[PBEsol on HSE06 geometries] β-Ga2O3 (C2/m, no. 12), Mg–Al defect pair (Mg_{Ga}–Al_{Ga}), charge +1, spin 1, on the Ga site with 6 O at a mean 2.00 Å and the Ga site with 6 O at a mean 2.00 Å, about C1 symmetry, nucleus: Ga with 4 O at 1.81 to 1.92 Å, 1.92 Å from the atom with the most spin: C_Q(⁶⁹Ga) = 25.4 MHz, spin density integrated over the atom's Voronoi cell = -0.003 electrons
[r²SCAN on HSE06 geometries] wurtzite GaN (P63mc, no. 186), Pt substitutional on Ga (Pt_{Ga}), charge +1, spin 1, about Cs symmetry, nucleus: Ga with 4 N at 1.93 to 1.99 Å, 3.24 Å from the atom with the most spin, mean of 2 alike (remark: the ground state is unsure): C_Q(⁶⁹Ga) = 15.1 MHz, spin density integrated over the atom's Voronoi cell = 0.008 electrons